With HSE06, we obtain for ordered Hf0.5Zr0.25Ti0.25S2 in P-42m (pressure: 7.5 GPa) a calculated energy gap of 1.41 eV.

With r2SCAN, we obtain for BeS2SeZn2 in P3m1 an electron effective mass of 0.21 m₀.